According to HSE06 ΔSCF on r2SCAN+rVV10 geometries, a surface O atom (bonded to Si, and to Hf of the adsorbate; 1.0 Å below the adsorbate-free surface's top heavy atom) beside reacted Hf(OiPr)4 (split into C9H21HfO3 (on O) and C3H7O (on Si)) on amorphous SiO2 with a surface Si-CH3 density of 4.1 nm⁻² (adsorbed at an areal density of 0.34/nm²) (remark: its lab check passed, but had no case like this; one small patch, and a learned potential made the glass; other products may be lower) has a binding energy Eb of the oxygen 1s level with respect to the vacuum level of the surface without adsorbates (calibrated to one measured line) of 535.93 eV and a XPS chemical shift of O 1s from the substrate component of -1.35 eV.

At the r2SCAN ΔSCF on r2SCAN+rVV10 geometries level, a surface O atom (bonded to Hf, and to Si of the adsorbate; accepting an H bond from O; level with the adsorbate-free surface's top heavy atom) beside the adsorbed product of the step O-Si(OEt)3* + H2O → O-Si(OH)(OEt)2* + EtOH (earlier: Si(OEt)4 binds at O-H and loses OEt as EtOH) on hydroxylated monoclinic HfO2(-111), with 2.3 terminal OH and 2.3 bridging OH per nm² (coverage 0.76 per nm²) (remark: its lab check passed, but had no case like this; the product may have lower forms) shows a binding energy Eb of the oxygen 1s level with respect to the vacuum level of the surface without adsorbates (calibrated to one measured line) of 535.26 eV, a XPS chemical shift of O 1s from the substrate component of 0.06 eV, an initial-state contribution to the O 1s core-level shift relative to the substrate peak of -0.61 eV and an O 1s final-state shift vs. the substrate line of 0.67 eV.